the gas-phase reaction Al(CH3CH(CH3)O)(CH3)2 + Si(OH)(CH3)(OSiH3)2 → Al(OSi(CH3)(OSiH3)2)(CH3)2 + CH3CH(CH3)OH (second reactant: a molecular model of a silanol beside a methyl; surface modeled: a low-k organosilicate) was studied in ωB97M-V//ωB97X-D3(BJ) (remark: not checked against measurements; the pair has a much lower bound form, so the molecule may stay on the site instead; the new group bends back onto the metal, which a surface may not allow), where its ΔrH(298 K) equals -33.4 kJ mol⁻¹, its Gibbs free energy of reaction at 100 °C and 1 bar equals -18.7 kJ mol⁻¹, its Gibbs free energy of reaction at 200 °C and 1 bar equals -15.7 kJ mol⁻¹, its Gibbs free energy of reaction at 300 °C and 1 bar equals -12.8 kJ mol⁻¹ and its Gibbs free energy of reaction at 400 °C and 1 bar equals -10.1 kJ mol⁻¹.

the gas-phase reaction SnH3(SH) → SnH2 + H2S was studied in PBE0-D3(BJ) (remark: not checked against measurements), where its ΔH_rxn at 298 K equals 136.9 kJ mol⁻¹ and its entropy of reaction at 298 K and 1 bar equals 134 J/(mol K).